Computed values

We ran r2SCAN-D4/SMD//B3LYP-D4 on Si nitride Si-N scission by H3PO4 (Si(NH2)2(OH)-NHSiH3 cluster, aqueous phase) (6 additional explicit H₂O, etchant at 1 mol L⁻¹, associative reaction path) (remark: this method missed its lab check) and found that its relative Gibbs energy of the post-reaction complex (25 °C, separated reactants as zero) is -100.7 kJ mol⁻¹.